Crystal & Space group & System & Theory & Remark & m_loc(Co), q = +2, PAW-sphere projection [μB] & m_loc(Co), q = -1, PAW-sphere projection [μB] & m_loc(Co), q = -2, PAW-sphere projection [μB] & m_loc(Co), q = -3, PAW-sphere projection [μB] \\
\hline
tetragonal BaTiO3 & #99 & cobalt-for-titanium substitution & r²SCAN & the perfect host is probably unstable at 0 K & 1.65 & 3.00 & 2.65 & 2.28 \\